SevenNet-l3i5 (machine-learned potential) gives a neutral vacancy on the lead sublattice (site 3 of 3) in Pb₅S₃Se₂ (space group C2/m) (vs. pure elements, 30 atoms/cell) a defect formation energy of 1.44 eV.